| Compound | Space group | System | Method | Result |
|---|---|---|---|---|
| Al5As3S3 | I212121 | (010) surface | r2SCAN+rVV10 | surface energy 0.87 J/m² |
| Cu5Ge | C2/m | - | DFT-r2SCAN | shear modulus 50 GPa; Young's modulus 135 GPa |